Simulation summary

HSE06 gives Hg3MgS2Se2 in Cmm2 a lowest photon energy hν with α ≥ 10 μm⁻¹ of 2.445 eV, a reflectivity R(λ = 589 nm) of 22.85 %, a 589 nm refractive index of 2.797, an imaginary refractive index (589 nm) of 0.290, a 193 nm refractive index of 2.248 and an imaginary refractive index (193 nm) of 1.338. DD-r2SCANH predicts that Rb2TeO2F4 in I4/m (-1.5% uniaxial strain along [100]) has a lowest photon energy hν with α ≥ 10 μm⁻¹ of 9.605 eV, a reflectivity R(λ = 589 nm) of 2.846 %, a 589 nm refractive index of 1.406, an imaginary refractive index (589 nm) of 0.000, a 193 nm refractive index of 1.462 and an imaginary refractive index (193 nm) of 0.000. HSE06 gives pyrochlore Bi2Sn2O7 in Fd-3m (-1% uniaxial strain along [110]) a lowest photon energy hν with α ≥ 10 μm⁻¹ of 4.738 eV, a reflectivity R(λ = 589 nm) of 15.28 %, a 589 nm refractive index of 2.283, an imaginary refractive index (589 nm) of 0.000, a 193 nm refractive index of 2.765 and an imaginary refractive index (193 nm) of 1.409. r²SCAN predicts that Ca3In2O6 in I4/mmm has a lowest photon energy hν with α ≥ 10 μm⁻¹ of 4.335 eV, a reflectivity R(λ = 589 nm) of 12.01 %, a 589 nm refractive index of 2.061, an imaginary refractive index (589 nm) of 0.000, a 193 nm refractive index of 2.389 and an imaginary refractive index (193 nm) of 0.901. AK13 gives CdO in R3m a lowest photon energy hν with α ≥ 10 μm⁻¹ of 2.460 eV, a reflectivity R(λ = 589 nm) of 12.39 %, a 589 nm refractive index of 1.990, an imaginary refractive index (589 nm) of 0.381, a 193 nm refractive index of 1.607 and an imaginary refractive index (193 nm) of 0.577. When CdO (phase not stated) is measured, the refractive index is 2.49 (298 K, lithium line). CAM-B3LYP gives orthorhombic perovskite CaZrO3 (+0.8% uniaxial strain along [010]) a lowest photon energy hν with α ≥ 10 μm⁻¹ of 9.118 eV, a reflectivity R(λ = 589 nm) of 8.244 %, a 589 nm refractive index of 1.806, an imaginary refractive index (589 nm) of 0.000, a 193 nm refractive index of 1.980 and an imaginary refractive index (193 nm) of 0.000. When unstrained CaZrO3 (orthorhombic perovskite, Pnma) is measured, the refractive index is 2.06 (at 589 nm, greatest principal value). HSE06 predicts that chalcopyrite AgAlSe2 in I-42d (+1.6% uniaxial strain along [110], other dimensions held) has a lowest photon energy hν with α ≥ 10 μm⁻¹ of 3.858 eV, a reflectivity R(λ = 589 nm) of 18.40 %, a 589 nm refractive index of 2.502, an imaginary refractive index (589 nm) of 0.001, a 193 nm refractive index of 2.388 and an imaginary refractive index (193 nm) of 1.601. Measurements on unstrained AgAlSe2 (chalcopyrite, I-42d) find a refractive index of 2.47. M06-SX gives Ca2CuInO3S in P4/nmm (on the lattice of Sr2CuInO3S) a lowest photon energy hν with α ≥ 10 μm⁻¹ of 3.727 eV, a reflectivity R(λ = 589 nm) of 14.73 %, a 589 nm refractive index of 2.241, an imaginary refractive index (589 nm) of 0.098, a 193 nm refractive index of 2.375 and an imaginary refractive index (193 nm) of 0.756. mTASK gives Ba3ZnAs2O in P4/mmm a lowest photon energy hν with α ≥ 10 μm⁻¹ of 3.045 eV, a reflectivity R(λ = 589 nm) of 16.25 %, a 589 nm refractive index of 2.350, an imaginary refractive index (589 nm) of 0.003, a 193 nm refractive index of 1.940 and an imaginary refractive index (193 nm) of 1.061. GW (G0W0 from PBE) predicts that WTeO6 in R-3 has a lowest photon energy hν with α ≥ 10 μm⁻¹ of 4.132 eV, a reflectivity R(λ = 589 nm) of 15.80 %, a 589 nm refractive index of 2.319, an imaginary refractive index (589 nm) of 0.000, a 193 nm refractive index of 1.617 and an imaginary refractive index (193 nm) of 1.168. mTASK predicts that InSnO3 in P-31m (-2.4% biaxial strain in the (0001) plane) has a lowest photon energy hν with α ≥ 10 μm⁻¹ of 3.879 eV, a reflectivity R(λ = 589 nm) of 9.759 %, a 589 nm refractive index of 1.909, an imaginary refractive index (589 nm) of 0.000, a 193 nm refractive index of 1.896 and an imaginary refractive index (193 nm) of 0.602. HSE06 gives Li2BaSiO4 in I-42m (+2% biaxial strain in the (100) plane, other dimensions held) a lowest photon energy hν with α ≥ 10 μm⁻¹ of 7.406 eV, a reflectivity R(λ = 589 nm) of 6.671 %, a 589 nm refractive index of 1.696, an imaginary refractive index (589 nm) of 0.000, a 193 nm refractive index of 1.961 and an imaginary refractive index (193 nm) of 0.008. GGA-PBEsol gives PdGeS in Pca21 (+1.5% biaxial strain in the (010) plane, other dimensions held) a lowest photon energy hν with α ≥ 10 μm⁻¹ of 0.838 eV, a reflectivity R(λ = 589 nm) of 55.89 %, a 589 nm refractive index of 4.553, an imaginary refractive index (589 nm) of 3.234, a 193 nm refractive index of 1.444 and an imaginary refractive index (193 nm) of 1.680. mBJ predicts that Cs2MgCdAg2S4 in C222 has a lowest photon energy hν with α ≥ 10 μm⁻¹ of 4.122 eV, a reflectivity R(λ = 589 nm) of 12.38 %, a 589 nm refractive index of 2.085, an imaginary refractive index (589 nm) of 0.000, a 193 nm refractive index of 1.972 and an imaginary refractive index (193 nm) of 1.192. r2SCAN+D3(BJ) predicts that MgCdPb2O4 in Pmm2 has a lowest photon energy hν with α ≥ 10 μm⁻¹ of 2.390 eV, a reflectivity R(λ = 589 nm) of 22.55 %, a 589 nm refractive index of 2.808, an imaginary refractive index (589 nm) of 0.012, a 193 nm refractive index of 1.876 and an imaginary refractive index (193 nm) of 1.364. r2SCAN-L gives Be6CdHgSe8 in F-43m a lowest photon energy hν with α ≥ 10 μm⁻¹ of 3.214 eV, a reflectivity R(λ = 589 nm) of 23.19 %, a 589 nm refractive index of 2.857, an imaginary refractive index (589 nm) of 0.028, a 193 nm refractive index of 2.623 and an imaginary refractive index (193 nm) of 2.368. HSE06 predicts that Mg4ZnS5 in R-3m has a lowest photon energy hν with α ≥ 10 μm⁻¹ of 4.779 eV, a reflectivity R(λ = 589 nm) of 16.92 %, a 589 nm refractive index of 2.397, an imaginary refractive index (589 nm) of 0.000, a 193 nm refractive index of 3.473 and an imaginary refractive index (193 nm) of 1.270. HSE06 gives Pd2PtZn2O8 in C2/m a lowest photon energy hν with α ≥ 10 μm⁻¹ of 2.898 eV, a reflectivity R(λ = 589 nm) of 22.91 %, a 589 nm refractive index of 2.837, an imaginary refractive index (589 nm) of 0.000, a 193 nm refractive index of 2.048 and an imaginary refractive index (193 nm) of 1.842. MN12-SX gives cubic Mg2Ge (-1% uniaxial strain along [001]) a lowest photon energy hν with α ≥ 10 μm⁻¹ of 1.786 eV, a reflectivity R(λ = 589 nm) of 51.84 %, a 589 nm refractive index of 5.787, an imaginary refractive index (589 nm) of 1.417, a 193 nm refractive index of 0.479 and an imaginary refractive index (193 nm) of 1.990. When unstrained Mg2Ge (Fm-3m) is measured, the refractive index is 3.73. r²SCAN predicts that CsTaAs2O8 in C2/m has a lowest photon energy hν with α ≥ 10 μm⁻¹ of 4.631 eV, a reflectivity R(λ = 589 nm) of 8.547 %, a 589 nm refractive index of 1.826, an imaginary refractive index (589 nm) of 0.000 and a 193 nm refractive index of 1.804. WC gives Ruddlesden-Popper Ba2ZrO4 in I4/mmm (+1% uniaxial strain along [001]) a lowest photon energy hν with α ≥ 10 μm⁻¹ of 4.161 eV, a reflectivity R(λ = 589 nm) of 14.87 %, a 589 nm refractive index of 2.256, an imaginary refractive index (589 nm) of 0.000, a 193 nm refractive index of 2.137 and an imaginary refractive index (193 nm) of 1.081. TASK gives InGa3PSb3 in Amm2 (+1.5% biaxial strain in the (100) plane) a lowest photon energy hν with α ≥ 10 μm⁻¹ of 1.886 eV, a reflectivity R(λ = 589 nm) of 36.66 %, a 589 nm refractive index of 3.877, a 193 nm refractive index of 1.271 and an imaginary refractive index (193 nm) of 2.461. rev-vdW-DF2 predicts that Sn3HfS3Se5 in P3m1 (+2% biaxial strain in the (0001) plane, other dimensions held) has a lowest photon energy hν with α ≥ 10 μm⁻¹ of 1.582 eV, a reflectivity R(λ = 589 nm) of 37.92 %, a 589 nm refractive index of 3.817, an imaginary refractive index (589 nm) of 1.179, a 193 nm refractive index of 1.370 and an imaginary refractive index (193 nm) of 2.320. GGA-PBEsol gives Sr2MgCl6 in C2/m a lowest photon energy hν with α ≥ 10 μm⁻¹ of 5.742 eV, a reflectivity R(λ = 589 nm) of 9.894 %, a 589 nm refractive index of 1.918, an imaginary refractive index (589 nm) of 0.000, a 193 nm refractive index of 2.618 and an imaginary refractive index (193 nm) of 0.443.